Calculated properties

Formula, System, Theory, Potential energy gain after 120.14 fs [eV], Potential energy gain after 153.33 fs [eV]
initially clean asymmetric-dimer Si(100)-p(2×2) with Cl added to a coverage of 6.8 × 10¹⁴ atoms/cm², "recoil ejection of SiCl from the surface, individual trajectory after a 9.526 eV surface-normal kick toward the vacuum on SiCl as a whole, linked to the slab by 3 Si–Si bonds, its Si located 1.94 Å below the uppermost atom, 1.18 nm² cell at 0 K", r2SCAN molecular dynamics, 7.16, 7.29